Computed values

reaction Ru(CH2CHCHCH2)(PhEt)* → Ru(cyclo[C(CH2CH2)CHCHCHCHCH])(CH2CHCHCH2)* + H* on Ru(10-15), PhEt: ethylbenzene by optB88-vdW//rev-vdW-DF2 (remark: this method puts whole depositions too far uphill; a bond is so stretched that an adsorbate may be little more than its pieces) → reaction energy (each species adsorbed separately) -1.26 eV
decomposition of adsorbed IrF to Ir and F adatoms on Ir(211) precovered with 5.5 × 10¹⁴ H atoms/cm², in-plane cell area 1.09 nm² by RPBE//rev-vdW-DF2 (remark: this method puts whole depositions too far uphill) → reaction energy (each species adsorbed separately) 1.07 eV
the reaction TiHNCl* → TiHCl* + N* on N/Ti-terminated TiN(100) by RPBE//rev-vdW-DF2 (remark: this method puts whole depositions too far uphill) → reaction energy (each species adsorbed separately) 2.96 eV
Cu (111), bare, reaction Hf(NO3)4 → HfN4O12* (with its ring open) at a full inhibitor layer of acetic acid (bound by AcOH → C2H3O2* + ½ H2; 6.7 per nm²), less one molecule per cell,, A = 1.48 nm² per cell by rev-vdW-DF2//r²SCAN+rVV10 (remark: not checked against measurements; the inhibitors move aside, over an unknown barrier) → reaction energy (from the separated reactants to the adsorbed products) -1.23 eV
surface reaction Al(CH₃)₂ClF* + RhF₅* ⟶ Rh(CH₃)F₅* + Al(CH₃)ClF* on the Al/Rh-terminated RhAl(110) slab by rev-vdW-DF2 (remark: this method puts whole depositions too far uphill) → reaction energy (each species adsorbed separately) 0.78 eV
NiAl(110), terrace coverage 1.1 Cl/nm², etch step *NiCl + *Cl → NiCl2(g) (the Ni is an adatom, and takes Cl from the terrace), surface area of 0.92 nm² per cell by r²SCAN+rVV10 (remark: not checked against measurements) → reaction energy (to the adsorbed product in its lowest form found) -0.23 eV
the reaction Al(Me-amd)(CH3)* → Al(Me-amd)* + CH3* on Co(0001), Me-amd: N,N'-dimethylacetamidinate by rev-vdW-DF2 (remark: this method puts whole depositions too far uphill) → reaction energy (each species adsorbed separately) -0.10 eV
reaction step from Al(CH₃)₂* and RhCl(CO)₂* to Al(CH₃)₂Cl* and Rh(CO)₂* on the Rh(211) facet by rev-vdW-DF2 (remark: this method puts whole depositions too far uphill) → reaction energy (each species adsorbed separately) 0.04 eV
the reaction W(OH)Cl4* → WOCl4* + H* on W(110) by optB88-vdW//rev-vdW-DF2 (remark: this method puts whole depositions too far uphill) → reaction energy (each species adsorbed separately) -0.71 eV
surface reaction SiFI₂* → SiI₂* + F* on the Ni-terminated δ-Ni₂Si(100) surface (axes b < a < c) by optB88-vdW//rev-vdW-DF2 (remark: not checked against measurements; a bond is so stretched that an adsorbate may be little more than its pieces) → reaction energy (each species adsorbed separately) 0.53 eV
carbon-depositing step COH* → OH* + C* on mixed cobalt/silicon-terminated CoSi₂(110) by rev-vdW-DF2 (remark: not checked against measurements) → reaction energy (each species adsorbed separately) -0.84 eV
reaction Ti(cyclo[CCHCHCHCH])(Cp)* → Ti(Cp)* + cyclo[CCHCHCHCH]* on Si-terminated TiSi(210) (axes b < c < a) by optB88-vdW//rev-vdW-DF2 (remark: this method puts whole depositions too far uphill) → reaction energy (each species adsorbed separately) 0.10 eV
the reaction Al(CH3CH(CH2)CH3)2(dmap)* → Al(CH3CH(CH2)CH3)2* + dmap* on Al-terminated θ-CuAl2(001), dmap: 1-dimethylamino-2-propoxide by optB88-vdW//rev-vdW-DF2 (remark: this method puts whole depositions too far uphill) → reaction energy (each species adsorbed separately) 0.09 eV
non-crystalline SiO₂ with 4.1 surface OH groups per square nanometer, reaction [C4H10O3P]* + Mo(cht)(CO)3 → [C4H10O3P]Mo(cht)(CO)2* + CO (Mo(cht)(CO)3 = tricarbonyl(cycloheptatriene)molybdenum) at a full inhibitor layer of butylphosphonic acid (bound by BuPO3H2 + OH* → PC4H10O3* + H2O; 3.4 per nm²), less one molecule per cell,, A = 1.45 nm² per cell by r²SCAN+rVV10 (remark: not checked against measurements; one patch of a glass that a learned potential made; the separated products may be too high; the slab has a lower form) → reaction energy (from the separated reactants to the separated products) 0.52 eV
N₂H₄(ads) → NH₂NH(ads) + H(ads) on Mo(110) at a (CH₃)₃CN precoverage of 1.7 nm⁻², in-plane cell area 1.75 nm² by optB88-vdW//rev-vdW-DF2 (remark: not checked against measurements) → reaction energy (each species adsorbed separately) -1.34 eV
low-k organosilicate glass (SiCOH) with a 1:1 CH3:Si ratio (Si₂₂C₂₂O₃₃H₆₆ supercell), reaction Si-O + HF → Si-F + H-O of one molecule with one Si-O bond, one bond chosen for a low TS, 1.63 Å long, coordination 3 O + 1 C at the attacked Si and 2 Si at the leaving O, angle at that O 132° by r²SCAN+rVV10 (remark: this method missed its lab check on reaction energies; the glass is a bond-switching model) → reaction energy (from the free gas and the empty glass, negative if favourable) -0.31 eV
elementary step *Si₂H₆ → *SiH₃SiH₂ + *H on Si-terminated C54-TiSi₂(111) in the presence of 4.4 preadsorbed CH₃CH(CH₃)O per nm², in-plane cell area 1.36 nm² by rev-vdW-DF2 (remark: not checked against measurements; the surface itself rearranges; the layer rearranges into a lower form than its reference; an adsorbed state may be short-lived; the layer rearranges into a higher form than its reference, and a lower one may exist; the layer has a lower arrangement that the search missed; the search may have missed a lower arrangement of the layer) → reaction energy (each species adsorbed separately) 0.40 eV
scission of chemisorbed SiH₂F into adsorbed SiHF and adsorbed H on CsCl-type RuSi(110) with Ru/Si termination by optB88-vdW//rev-vdW-DF2 (remark: not checked against measurements) → reaction energy (each species adsorbed separately) 0.24 eV
elementary step MoCl₄* + H* → MoCl₃* + HCl* on β-Mo₂N(001) with mixed Mo/N termination by RPBE//rev-vdW-DF2 (remark: this method puts whole depositions too far uphill) → reaction energy (each species adsorbed separately) 2.00 eV
non-crystalline Al₂O₃ with 7.2 surface OH groups per square nanometer, reaction [C8H17S]* + MoCl5 → Cl* + [C8H17S]MoCl4 at a full inhibitor layer of 1-octanethiol (bound by OctSH + OH* → C8H17S* + H2O; 4.5 per nm²), less one molecule per cell,, A = 1.11 nm² per cell by r²SCAN+rVV10 (remark: not checked against measurements; one patch of a glass that a learned potential made; the slab has a lower form) → reaction energy (from the separated reactants to the separated products) -0.29 eV
bond cleavage in adsorbed AlH(N(CH₃)₃) yielding the adsorbates AlH and N(CH₃)₃ on aluminum-terminated Al₃Ta(110) by r²SCAN+rVV10//rev-vdW-DF2 (remark: this method puts whole depositions too far uphill) → reaction energy (each species adsorbed separately) 0.28 eV
reaction TiCpCl2* + AlH3Cl* → TiHCpCl2* + AlH2Cl* on Al-terminated Al3Ti(110) by optB88-vdW//rev-vdW-DF2 (remark: this method puts whole depositions too far uphill) → reaction energy (each species adsorbed separately) -0.21 eV
the reaction SiCl3F* → SiCl2F* + Cl* on Mo/Si-terminated tetragonal MoSi2(110) by r²SCAN+rVV10//rev-vdW-DF2 (remark: not checked against measurements) → reaction energy (each species adsorbed separately) -0.34 eV
bare a-InGaZnO₄, etch step (*F)2(*O)2(*OH)Zn → the surface without it + ZnF2(g) (ZnF2 leaving; once the site has reacted with 2 HF), surface area of 1.16 nm² per cell by rev-vdW-DF2//r²SCAN+rVV10 (remark: not checked against measurements; one patch of a glass that a learned potential made; other bonds change too) → reaction energy (to the separated products) 2.36 eV